a Si vacancy near the interface of HfSiO4 on Si(001), 8.6 Å into the Si from interface 1, the upper (001) face of Si against HfSiO4, at a site bonded to 4 Si
functional: r²SCAN
remark: one site in one model; one charge is only metastable; a nearby site is lower; a lower state of another sort isn't counted; the same calculation in HSE06 missed its lab check
(+2/+1) charge transition level above the Si VBM: -0.40 eV